DFT results

Compound  Symmetry  Case  Functional  Result  experiment
PtCs₂F₄Cl₂  No. 139  -  MN12-SX  calculated Eg 3.83 eV  -
AlZn₂AgS₄  No. 121  -  DFT (r2SCAN)  hole effective mass (harmonic mean over directions) 0.708 m0  -
WC-type ZrS  P-6m2  -  GFN1-xTB (tight binding)  average DOS within approximately ±0.4 eV of the Fermi level 2.311 states/eV per atom  -
InBa₃N₃  No. 176  on the lattice of Ba3GaN3  HISS  calculated Eg 1.43 eV  -
C15b Laves phase SnCu₄Mg  -  -2% biaxial strain in the (001) plane  DFT (r2SCAN)  lowest zone-centre optic mode frequency (negative when imaginary) 78.39 cm-1  -
Mo  Ibam  -  r2SCAN+SOC  calculated Eg 0.00 eV  Mo (phase not stated): band gap 0 eV (a metal, no gap)
SnZn₂AuLa  No. 107  -  DFT (r2SCAN)  ρ(300 K) 28.5 μΩ·cm  -
Hf₃Se₂Te₄  No. 164  -  HSE06+D3(BJ)  average DOS within approximately ±0.2 eV of the Fermi level 0.186 states/eV per atom  -
BaLaHf2O5  P4/mmm  -  MS1  average DOS within approximately ±0.2 eV of the Fermi level 0.152 states/eV per atom  -
chalcopyrite SnCdAs₂  -  -  PET-OMAD-S+D3(BJ) (machine-learned potential)  average volume per atom 27.1 Å3/atom  -
CuAuAg₂  No. 123  -  DFT (PBEsol)  Debye temperature derived from elastic moduli 230.7 K  -
WAlScO₆  No. 149  -  hybrid DFT (HSE06)  calculated minimum direct band gap 4.319 eV  -